compound	symmetry	case	theory	valence band maximum below the vacuum level [eV]	observed
molybdenum ditelluride	No. 186	sheet, 1L nanosheet	HISS	5.3	MoTe2 (P63/mmc): ionisation energy = 4.9 eV ((0001) face, photoemission)